Simulation summary

When monoclinic CuBiO2 (space group P21/m) is calculated with SevenNet-0 (machine-learned potential), the ΔEf is -0.96 eV/atom.
We ran PBEsol on trigonal CdHg5S5Se (space group P3m1) (remark: doubtful) and found that its ΔEf is -0.25 eV/atom.
When orthorhombic MgZnHfO4 (space group Imma) is calculated with HSE06 (remark: doubtful: it includes the strain energy of another functional's geometry), the ΔEf is -2.83 eV/atom.
We ran HSE06 on cubic La6C2SnSb (space group Fm-3m) and found that its ΔEf is -0.64 eV/atom.
We ran LDA on Fe3Rh5 (space group P4/mmm) (remark: doubtful: it includes the strain energy of another functional's geometry) and found that its ΔEf is 0.01 eV/atom.
We ran RPA@r2SCAN on TiPtNiMg (space group F-43m) and found that its ΔEf is -0.61 eV/atom.
When trigonal TiGe2O6 (space group P-31m) is calculated with TPSS, the ΔEf is -2.08 eV/atom.
We ran optB88-vdW on Y2Ga2Ge2N (space group I4/mmm) (remark: doubtful: it includes the strain energy of another functional's geometry) and found that its ΔEf is -0.59 eV/atom.
We ran HSE06 on MgTi4Ag2Zn (space group R-3m) (remark: doubtful) and found that its ΔEf is 0.08 eV/atom.
We ran PBEsol on trigonal CGe14Si (space group P3m1) and found that its ΔEf is 0.19 eV/atom.
We ran PBEsol on tetragonal SrCdCr2O8 (space group I-4m2) and found that its ΔEf is -1.98 eV/atom.
When orthorhombic NiBi2O6 (space group Pnnm) is calculated with AM05 (remark: doubtful: it includes the strain energy of another functional's geometry), the ΔEf is -0.85 eV/atom.
When rhombohedral LiScO2 (space group R-3m) is calculated with SevenNet-l3i5+D3(BJ) (machine-learned potential), the ΔEf is -2.91 eV/atom.
When CrFe2Ni5 (space group I4/mmm) is calculated with SCAN+rVV10 (remark: doubtful: it includes the strain energy of another functional's geometry), the ΔEf is 0.03 eV/atom.
We ran HSE06 on monoclinic Nb10Mo (space group C2/m) and found that its ΔEf is -0.02 eV/atom.
We ran PBE+U on monoclinic SrSb2Co2O7 (space group C2) and found that its ΔEf is -1.82 eV/atom.